Calculated properties

* manganese(II) arsenate in P2$_1$/c: derived from the RPA on the spins' coupling (on r²SCAN+U's orbitals) absolute difference in energy between parallel spins and the best other order by the RPA 8 meV per magnetic atom
* beta-CsCoO$_2$: derived from the RPA on the spins' coupling (on r²SCAN+U's orbitals) absolute difference in energy between parallel spins and the best other order by the RPA 175 meV per magnetic atom
* Rb$_2$Mn$_3$O$_4$ in C2/c: derived from the RPA on the spins' coupling (on r²SCAN+U's orbitals) absolute difference in energy between parallel spins and the best other order by the RPA 132 meV per magnetic atom
* ZnCoSi$_2$O$_6$ in C2/c: derived from the RPA on the spins' coupling (on r²SCAN+U's orbitals) (remark: too small to rank the orders) absolute difference in energy between parallel spins and the best other order by the RPA 1 meV per magnetic atom
* MnAs$_2$O$_4$ in P4$_2$/mbc: derived from the RPA on the spins' coupling (on r²SCAN+U's orbitals) absolute difference in energy between parallel spins and the best other order by the RPA 50 meV per magnetic atom